{"compound": "Co3Sb4O6F6", "space_group": "R3, no. 146", "method": "r2SCAN+rVV10, calibrated", "isomer shift of ¹²¹Sb [mm/s]": -4.77}
{"compound": "lead yttrium nitride (PbY3N2)", "space_group": "P6_3/mmc, no. 194", "method": "the Boltzmann equation for a metal (r2SCAN, scaled by Ziman's formula, with PBEsol's spin-orbit correction)", "phonon-limited resistivity at 77 K by Ziman's formula in r2SCAN, with any correction for spin-orbit coupling [μΩ cm]": 3.78}
{"compound": "magnesium hafnium nitride (MgHf5N6)", "space_group": "C2/m, no. 12", "method": "r²SCAN", "shear modulus [GPa]": 180, "Young's modulus [GPa]": 440}
{"compound": "calcium bismuth selenide (Ca2Bi2Se5)", "space_group": "P-3m1, no. 164", "method": "derived from AMSET without the carriers' screening of phonons (r2SCAN's bands fitted to HSE06's, with spin-orbit coupling), and from the phonons' Boltzmann equation (r2SCAN+rVV10)", "peak figure of merit with electrons at 900 K for the lattice scaled from 300 K": 0.398}